Simulation summary

methylated amorphous SiO2 (a model of SiOCH), with 2.8 Si-CH3 and 1.4 OH per nm², reaction HCOOH → CH2O2(CH3)* (in which the surface's Si-C bond parts, with what it took from the surface in brackets), 1.45 nm² cell, gas at 10 Pa | transition-state theory on optB88-vdW//r2SCAN+rVV10 (remark: r2SCAN+rVV10 missed its lab check on sticking probabilities; one patch of a glass that a learned potential made; the slab may have a lower form; with estimated vibrations) | log10 of the net rate per site in s⁻¹ at 150 °C, ignoring competing reactions: -29.9 | log10 of the net rate per site in s⁻¹ at 250 °C, ignoring competing reactions: -24.3 | log10 of the net rate per site in s⁻¹ at 350 °C, ignoring competing reactions: -20.6 | log10 of the net rate per site in s⁻¹ at 450 °C, ignoring competing reactions: -17.8